First-principles data

O3 adsorbed on the β-Si3N4(0001) surface bearing 6.0 Cl and 6.0 NH groups per nm², molecular adsorption, coverage 0.67 nm⁻²
functional: r²SCAN+rVV10
remark: at best metastable, as a reacted form is lower in r2SCAN+rVV10
shortest nonbonded distance from adsorbate O to surface Cl: 3.06 Å
largest change in O-O bond length on adsorption: 0.007 Å